Computed values

r2SCAN meta-GGA run on ideal beta-cristobalite O₂Si finished: shear modulus = 57.7 GPa, Young's modulus = 154 GPa; vs experimental value: O2Si (amorphous): Young's modulus = 73 GPa (bulk); O2Si (amorphous, fused quartz): shear modulus = 31 GPa (293 K)
r²SCAN+rVV10 run on Br₈PaY (space group P2/c, monoclinic) finished: formation energy = -1.79 eV per atom
PBEsol+DMFT at 600 K with U = 6.6 eV and a fixed double counting, paramagnetic run on As₂Fe₄Zr (space group P4₂/mnm, tetragonal), u: 6.6, double counting: fixed, kelvin: 600 finished: paramagnet's gap by DMFT = 0.0 eV, mass enhancement by DMFT = 2.0, electronic heat capacity coefficient γ by DMFT, per formula unit = 53.6 mJ/(mol K²), paramagnet's largest lasting local moment along one axis by DMFT = 0.8 μB, largest instantaneous local moment along one axis by DMFT = 1.93 μB
r2SCAN meta-GGA run on Mn3Cu3Ga2 (space group P-6m2) finished: largest atomic moment = 3.67 μB, magnetisation = 0.00 T, size of the spin polarisation at Fermi level = 0.0 %, lead of parallel spins over the best other order = -86 meV per magnetic atom